First-principles data

1. ordered AlAs0.25Sb0.75 (I-42m): SCAN minimum optical phonon frequency ω_min at the Γ point (imaginary modes negative) 75.41 cm^-1
2. HfRuN2 (P3m1): GGA-PBE (remark: doubtful: the cells may differ in a second way, such as a distortion that only some of them made, so their differences needn't come from the stated change) electronic DOS in a window of about ±0.2 eV centered on the Fermi energy 0.260 states/eV per atom
3. W2TiVO8 (Pmmm), -3% biaxial strain in the (001) plane: PW91 (remark: doubtful) electronic DOS in a window of about ±0.4 eV centered on the Fermi energy 0.547 states/eV per atom
4. 3C-SiC (F-43m): GW (G0W0@PBEsol) calculated minimum direct energy gap 5.585 eV [measured: smallest direct gap = 6.0 eV (cubic, 300 K)]